{"compound": "H-covered 3C-SiC(001)-2×1", "system": "reaction Al(CH3)3(g) + H* → Al(CH3)2* + CH4(g) (exchange with a surface group; the two bonds swap partners) at a surface Si atom, 1.52 nm² cell", "method": "r²SCAN+rVV10", "remark": "not checked against measurements", "activation barrier relative to the adsorbed state [eV]": 1.28, "transition-state energy relative to the separated reactants [eV]": 0.80, "reverse barrier from the adsorbed products [eV]": 1.53, "overall kinetic barrier for reaction and desorption (largest cumulative climb between any state and a later one) [eV]": 1.28}
{"compound": "2×1-reconstructed clean Si(001)", "system": "reaction PH2C(CH3)3(g) → PHC(CH3)3* + H* (dissociative adsorption) at facing atoms of two dimer rows (bare Si and bare Si), 2.36 nm² simulation cell", "method": "rev-vdW-DF2//r²SCAN+rVV10", "remark": "r2SCAN+rVV10 missed its lab check on barriers; a state with two lone dangling bonds may have a lower, spin-polarized form", "activation barrier relative to the adsorbed state [eV]": 0.46, "transition-state energy relative to the separated reactants [eV]": -1.16, "ΔE‡_rev [eV]": 0.68}
{"compound": "clean GaAs(110) surface under −3.0% in-plane strain", "system": "reaction PH3(g) → PH2* + H* (dissociative adsorption; PH2 goes to the Ga atom and H to the As atom) at two bonded surface atoms (bare Ga and bare As), 1.27 nm² simulation cell", "method": "rev-vdW-DF2//r²SCAN+rVV10", "remark": "r2SCAN+rVV10 missed its lab check on barriers", "activation barrier relative to the adsorbed state [eV]": 1.43, "transition-state energy relative to the separated reactants [eV]": 0.79, "ΔE‡_rev [eV]": 1.10}
{"compound": "Pd(111) + 3.8 Br nm⁻² (terrace)", "system": "etch step *PdBr + *Br → PdBr2(g) (the Pd is an adatom, and takes Br from the terrace), in-plane supercell area: 1.05 nm2", "method": "RPBE//r²SCAN+rVV10", "remark": "not checked against measurements; its electronic state is in doubt; the saddle may be that of another motion", "barrier height [eV]": 0.01, "reverse barrier from the adsorbed products [eV]": 0.35}